{"formula": "gas-phase dissociative ionization e⁻ + Sb(iPr)Cl2 → Sb(iPr)Cl + Cl⁺ + 2 e⁻", "xc": "ωB97M-V//ωB97X-D3(BJ)", "remark": "not checked against measurements", "0 K thermochemical threshold energy [eV]": 16.45}
{"formula": "gas-phase dissociative electron attachment e⁻ + ZrCpH2 → ZrCpH⁻ + H", "xc": "B2GP-PLYP-D3(BJ)//ωB97X-D3(BJ)", "remark": "not checked against measurements; a ground state's spin is unsure", "0 K thermochemical threshold energy [eV]": 2.43}
{"formula": "formation of the RhF3⁺/F⁻ ion pair in electron collisions with free RhF4 molecules", "xc": "B2GP-PLYP-D3(BJ)//ωB97X-D3(BJ)", "remark": "not checked against measurements; a ground state's spin is unsure", "0 K thermochemical threshold energy [eV]": 10.79}
{"formula": "gas-phase dissociative ionization e⁻ + ZnEt(iPr) → ZnEt⁺ + iPr + 2 e⁻", "xc": "PBE0-D3(BJ)//ωB97X-D3(BJ)", "remark": "not checked against measurements", "0 K thermochemical threshold energy [eV]": 9.41}